Computed values

crystal  symmetry  functional  reflectance difference between polarizations at 633 nm [points]  color coordinate difference a* − b*
Nd14Bi6O15  Amm2  DFT (r2SCAN)  44  42